First-principles data

Crystal & Symmetry & Functional & Mean distance from the K site to its 4 nearest neighbours [Å] \\
\hline
K2HgSiS3Se & Cm, monoclinic & r2SCAN meta-GGA & 3.163 \\
CsKCdO2 & C2/m, monoclinic & HSE06 hybrid DFT & 2.661 \\